## Mg2GeO4 (I4/mmm)
r²SCAN results
formation energy: -2.18 eV per atom

## Nb₃SSe (Cmcm)
DFT-LDA results
remark: doubtful: it includes the strain energy of another functional's geometry
formation energy: -0.77 eV per atom

## AsBaO₃ (Fm-3m)
MACE-MPA-0 (machine-learned potential) results
formation energy: -1.98 eV per atom

## F₄K₂O₂Ru (C2/m)
HSE results
formation energy: -2.00 eV per atom